Within HSE06, a complex of a substitutional tungsten impurity at the hafnium site and an oxygen monovacancy in m-hafnium oxide (charge -1, spin 3/2, on the O site with 3 Hf at a mean 2.08 Å, about C1 symmetry, nucleus: O with 2 Hf at 2.03 to 2.13 Å and 1 W at 2.07 Å, 2.07 Å from the atom with the most spin) is found to have a ¹⁷O principal hyperfine coupling constant (smallest in magnitude) of 1.06 MHz, an intermediate-magnitude principal value of the ¹⁷O hyperfine tensor of -2.56 MHz, a ¹⁷O A-tensor eigenvalue of largest magnitude of 5.77 MHz and a core-polarization contribution to the ¹⁷O isotropic hyperfine coupling constant of 2.14 MHz.